{"formula": "a bilayer of MoSiGeN4 (N-Si-N-Mo-N-Ge-N from the bottom) in AbBcBbA CbBaBbC stacking", "case": "sites lettered from the bottom, anions in capitals", "xc": "optB86b-vdW", "remark": "not checked against measurements", "energy relative to AbBcBbA BaAcAaB stacking [meV per unit cell]": 39.26, "interlayer spacing between the facing atomic planes [Å]": 3.045, "electrostatic potential step (vacuum above minus below) [mV]": -1030.5, "interlayer shear mode of rigid layers [cm-1]": 9.6, "interlayer breathing mode of rigid layers [cm-1]": 27.9}
{"formula": "bilayer of MoSiGeN4 (N-Si-N-Mo-N-Ge-N from the bottom) on WSi2N4 midway between AbBcBbA BaAcAaB and AbBcBbA CbBaBbC stacking", "case": "sites lettered from the bottom, anions in capitals, strained to a common lattice", "xc": "HSE06-D3(BJ) on r²SCAN+rVV10 geometries", "remark": "not checked against measurements; sensitive to the layer spacing, which this method didn't relax", "energy relative to AbBcBbA BaAcAaB stacking [meV per unit cell]": 53.72}